{"formula": "AlNaGe2O6 clinopyroxene", "xc": "r2SCAN meta-GGA", "net magnetization [Bohr magnetons per atom]": 0.00}
{"formula": "Al2SrP2", "sg": "P6_3/mmc", "xc": "r2SCAN+rVV10", "net magnetization [Bohr magnetons per atom]": 0.00}
{"formula": "zirconium titanate", "sg": "Pnc2", "xc": "GGA-PBEsol", "net magnetization [Bohr magnetons per atom]": 0.00}
{"formula": "Zr2Ni2InSb", "sg": "P-4m2", "xc": "r2SCAN+rVV10", "net magnetization [Bohr magnetons per atom]": 0.00}
{"formula": "KSbS2", "sg": "C2/c", "xc": "r2SCAN+rVV10", "net magnetization [Bohr magnetons per atom]": 0.00}
{"formula": "NbPaK2O6", "sg": "Fm-3m", "xc": "r2SCAN+rVV10", "net magnetization [Bohr magnetons per atom]": 0.00}
{"formula": "NbRbS3", "sg": "P6_3mc", "xc": "r2SCAN+rVV10", "net magnetization [Bohr magnetons per atom]": 0.00}
{"formula": "Rb2TeI2Cl4", "sg": "P-1", "xc": "r2SCAN+rVV10", "net magnetization [Bohr magnetons per atom]": 0.00}
{"formula": "Re3N", "sg": "P-6m2", "xc": "r2SCAN meta-GGA", "net magnetization [Bohr magnetons per atom]": 0.00}
{"formula": "MoTeO5", "sg": "P21", "xc": "r2SCAN+rVV10", "net magnetization [Bohr magnetons per atom]": 0.00}
{"formula": "titanium dibromide", "sg": "P6_3/mmc", "xc": "optB86b-vdW", "net magnetization [Bohr magnetons per atom]": 0.00}
{"formula": "PbYCuSe3", "sg": "Cmcm", "xc": "r2SCAN meta-GGA", "net magnetization [Bohr magnetons per atom]": 0.00}
{"formula": "ZrGaAlSi", "sg": "I4/mmm", "xc": "r2SCAN meta-GGA", "net magnetization [Bohr magnetons per atom]": 0.00}
{"formula": "Zn2PCl", "sg": "Pna2_1", "xc": "r2SCAN meta-GGA", "net magnetization [Bohr magnetons per atom]": 0.00}
{"formula": "LuTeCl", "sg": "Pmmn", "xc": "r2SCAN+D4", "net magnetization [Bohr magnetons per atom]": 0.00}
{"formula": "RbMgBr3", "sg": "P4/mbm", "xc": "r2SCAN+rVV10", "net magnetization [Bohr magnetons per atom]": 0.00}
{"formula": "Li3NaS2", "sg": "Pmn2_1", "xc": "r2SCAN+rVV10", "net magnetization [Bohr magnetons per atom]": 0.00}
{"formula": "AlZn3PS3", "sg": "R3m", "xc": "r2SCAN meta-GGA", "net magnetization [Bohr magnetons per atom]": 0.00}
{"formula": "Sn7Rh5", "sg": "I4mm", "xc": "r2SCAN meta-GGA", "net magnetization [Bohr magnetons per atom]": 0.00}
{"formula": "TlBa2I5", "sg": "I4/mcm", "xc": "r2SCAN+rVV10", "net magnetization [Bohr magnetons per atom]": 0.00}
{"formula": "BiBeH2BO5", "sg": "P1", "xc": "r2SCAN meta-GGA", "net magnetization [Bohr magnetons per atom]": 0.00}
{"formula": "orthorhombic yttrium cobaltite", "xc": "r2SCAN meta-GGA", "net magnetization [Bohr magnetons per atom]": 0.00}
{"formula": "Zr3ReIn", "sg": "I4mm", "xc": "r2SCAN meta-GGA", "net magnetization [Bohr magnetons per atom]": 0.00}
{"formula": "HfTi2S6", "sg": "C2/m", "xc": "r2SCAN meta-GGA", "net magnetization [Bohr magnetons per atom]": 0.00}